Computed values

At the DFT (r2SCAN) level, a Ga atom (bonded to 4 O; 3.57 Å from the defect) at an O vacancy holding two H (charge +2; as one H on metal and a hydroxyl; the missing O was bonded to 2 In and 2 Zn; nearest metals In at 1.9 Å, In at 2.1 Å, Zn at 2.4 Å, Zn at 3.1 Å and Ga at 3.6 Å) in low-density amorphous InGaZnO₄ (5.53 g/cm³) (remark: such values missed their lab check; a learned potential made the glass) shows a quadrupole interaction constant C_Q of the ⁷¹Ga nucleus of 13.4 MHz and a η_Q of 0.68.